Q: What does r²SCAN give for the P<sub>Si</sub>-P<sub>C</sub> associate in 4H-silicon carbide (P6<sub>3</sub>mc)?
A: The (2+/0) transition level above the valence band is 2.04 eV.